Calculated properties

Formula & Case & Theory & Remark & Formation energy (charge 0) [eV] & Formation energy (charge -1) [eV] & Formation energy (charge -2) [eV] \\
\hline
(O2)_i in a-InGaO (In:Ga = 1:5) & mean over positions adjacent to cavities, electron chemical potential at the CBM, measured from O2 gas & HISS & a learned potential made the glass; not checked against measurements, and a related check on crystals missed; without dispersion & 1.00 & -0.53 & -1.61 \\